PBEsol+DMFT run on MnRh5Cu2 in I4/mmm, under biaxial strain of +1.6% in the (100) plane finished: largest persistent d-electron local moment in the paramagnet = 3.350 μ_B, largest instantaneous d-shell moment m_inst = 3.595 μ_B
PBEsol+DMFT run on FeIr4 in C2/m finished: largest persistent d-electron local moment in the paramagnet = 1.280 μ_B, largest instantaneous d-shell moment m_inst = 2.189 μ_B, mass enhancement factor = 1.756
PBEsol+DMFT run on CoPd4In5 in P4/mmm finished: largest persistent d-electron local moment in the paramagnet = 0.431 μ_B, largest instantaneous d-shell moment m_inst = 1.375 μ_B, mass enhancement factor = 1.415
PBEsol+DMFT run on D022 NbNi3 finished: largest persistent d-electron local moment in the paramagnet = 0.056 μ_B, largest instantaneous d-shell moment m_inst = 1.744 μ_B, mass enhancement factor = 1.261